## ordered MgSnSb0.5P0.5As in P1
PBEsol results
heat of formation: -0.21 eV/atom

## AgZnTe2 in Amm2
HSE06 results
remark: doubtful: it includes the strain energy of another functional's geometry
heat of formation: -0.23 eV/atom

## BeZn3S3Se in P3m1
PET-OMAD-S (machine-learned potential) results
Voigt–Reuss–Hill shear modulus: 36.58 GPa
VRH Young's modulus: 94.54 GPa
elastic constant C11: 126.2 GPa
elastic constant C12: 55.00 GPa
elastic constant C13: 41.69 GPa
elastic constant C33: 153.8 GPa

## MnAl6Ga2 in P-62m
r2SCAN results
lowest optical phonon frequency at Γ (imaginary shown as negative): 85.16 cm-1

## Zr3Ta2AlC2 in P3m1
PBEsol results
V/N: 16.2 Å³ per atom

## Cd2ZnS2Te in P3m1
PET-OMat-S (machine-learned potential) results
V/N: 27.3 Å³ per atom

## BeHg4Te5 in I-4, +1.6% biaxial strain in the (001) plane
PBEsol results
V/N: 31.9 Å³ per atom

## Mg3Cu4Al in I4/mmm
r²SCAN+SOC results
mean density of states in a window of roughly ±0.2 eV centred on EF: 0.227 states/eV per atom

## Hf3Ta3Si4 in Amm2
r2SCAN results
theoretical E_gap: 0.00 eV

## IrCu5 in R32, (10-10) biaxial strain, ε = -2.25%
LDA results
mean density of states in a window of roughly ±0.2 eV centred on EF: 0.454 states/eV per atom

## NbV5 in P-3m1, -2% [0001] uniaxial strain
r2SCAN results
average transverse strain: 0.849 %

## GdO2 in P42/mnm
PBEsol results
total magnetic moment per atom: 2.00 Bohr magnetons per atom